DFT results

According to MACE-MPA-0 (machine-learned potential), BN (Fmm2) (remark: doubtful: it includes the strain energy of another functional's geometry) has a ΔEf of -1.3 eV atom⁻¹. As measured, BN (phase not stated) has a formation enthalpy of -60.1 kcal/mol (298 K, mean of calorimetric and equilibrium measurements).
According to AM05, Zr3Al (P6_3/mmc) has a ΔEf of -0.3 eV atom⁻¹.
At the DFT (PBEsol) level, ordered PdSi0.75Ge0.25 (Pm) shows a ΔEf of -0.6 eV atom⁻¹.
At the PBE+D3(BJ) level, MgZnCd3O5 (Cm) (remark: doubtful: it includes the strain energy of another functional's geometry) shows a ΔEf of -1.4 eV atom⁻¹.
At the DFT (PBE) level, ordered Cd0.5Zn0.5Se (P3m1) (remark: doubtful: it includes the strain energy of another functional's geometry) shows a ΔEf of -0.5 eV atom⁻¹.
At the DFT (PBEsol) level, L12-ordered PtFe3 (remark: doubtful: it includes the strain energy of another functional's geometry) shows a ΔEf of 0.0 eV atom⁻¹.
At the DFT (PBE) level, Au3Ag2Cu7 (P-4m2) (remark: doubtful: it includes the strain energy of another functional's geometry) shows a ΔEf of 0.0 eV atom⁻¹.
According to DFT (PBEsol), ordered Ga0.5Al0.5As (Pmn2_1) has a ΔEf of -0.4 eV atom⁻¹.
According to MACE-MPA-0 (machine-learned potential), AlIn3PAs3 (Pm) has a ΔEf of -0.3 eV atom⁻¹.
At the LAK level, ordered Ta0.5Nb0.5As (Cm) (remark: doubtful: it includes the strain energy of another functional's geometry) shows a ΔEf of -0.6 eV atom⁻¹.
According to DFT (LDA), vacancy-ordered double perovskite cesium chloroplatinate has a ΔEf of -1.5 eV atom⁻¹.
At the RPBE level, PtNiSi2 (Pmn2_1) (remark: doubtful: it includes the strain energy of another functional's geometry) shows a ΔEf of -0.5 eV atom⁻¹.
According to DFT (PBE), R-niobium(V) oxide has a ΔEf of -2.7 eV atom⁻¹. Experimentally, Nb2O5 (phase not stated) has a formation enthalpy of -1940 kJ/mol.
According to DFT (LDA), BiSb3S2Te4 (Cm) has a ΔEf of -0.2 eV atom⁻¹.
At the PET-MAD-S 1.6 (machine-learned potential) level, AlIn4As3Sb2 (Cm) shows a ΔEf of -0.3 eV atom⁻¹.
According to MACE-MPA-0+D3(BJ) (machine-learned potential), InGaP2 (P3m1) has a ΔEf of -0.3 eV atom⁻¹.